According to LAK ΔSCF on r2SCAN geometries, a Ta atom (bonded to 5 N at 2.06 to 2.38 Å; 2.1 Å from the defect's centre; in the electrode's outer plane) at an O vacancy (1.9 Å into the monoclinic HfO2(001) from the electrode's outer plane) in a stack of monoclinic HfO2(001) between TaN(001) electrodes (remark: atoms' shifts narrowly missed their lab check; one small model of the interface; the stack has a lower, rebuilt form; atoms move off their sites) has a difference of the Ta 4f binding energy from that of gaseous TaF5 (the solid's counted from the Fermi level, and the gas's from the vacuum level) of -11.86 eV and a core-level Ta 4f binding-energy shift (relative to the mean line inside the electrode without the defect) of 0.01 eV.